{"compound": "SiH2Cl2 adsorbed on Cu(111)", "method": "rev-vdW-DF2", "nearest surface Cu distance from adsorbate Si [Å]": 2.36, "nearest surface Cu distance from adsorbate H [Å]": 1.65, "intramolecular Cl–Si bond length of the adsorbed species [Å]": 2.08, "intramolecular Si–H bond length of the adsorbed species [Å]": 1.65}